HSE06 hybrid DFT gives the Ti–H complex (Ti(Hf)–H(i)) in monoclinic HfO2 (#14) (net magnetization 0 μB (q = -1), 1 μB (q = -2), metastable geometry for q = -1) (remark: one charge is never the lowest (negative U); the pair isn't bound at some charges; such energies were too low in their lab check) a vertical PL energy, conduction band electron captured by the defect at q = -1 of 0.71 eV and a vertical photoionisation energy for electron release from charge state -2 of 2.84 eV.